DFT results

MoSSe (P63mc) by CHGNet 0.3.0+D3(BJ) (machine-learned potential) → volume 18.4 Å³/atom